Computed values

[binary-encounter-Bethe (BEB) theory on Hartree-Fock orbitals with an ωB97M-V threshold] gaseous Mo(O)HCl, name: chlorohydridooxomolybdenum (remark: not checked against measurements; Hartree-Fock's electronic state may differ from DFT's): total electron-impact ionization cross section at 70 eV = 8.73 Å², total electron-impact ionization cross section at 100 eV = 8.63 Å², total electron-impact ionization cross section at 200 eV = 7.02 Å², total electron-impact ionization cross section at 500 eV = 4.22 Å², total electron-impact ionization cross section at 1000 eV = 2.58 Å²
[binary-encounter-Bethe (BEB) theory on Hartree-Fock orbitals with an ωB97M-V threshold] gaseous MoCl5(NHtBu), name: (tert-butylamido)pentachloromolybdenum (remark: not checked against measurements; Hartree-Fock's electronic state may differ from DFT's): total electron-impact ionization cross section at 70 eV = 30.7 Å², total electron-impact ionization cross section at 100 eV = 29.9 Å², total electron-impact ionization cross section at 200 eV = 23.7 Å², total electron-impact ionization cross section at 500 eV = 13.9 Å², total electron-impact ionization cross section at 1000 eV = 8.39 Å²